Computed values

crystal  symmetry  functional  magnetic moment [μB per atom]
Bi2Ge2Te5  P3m1  vdW-DF-cx  0.00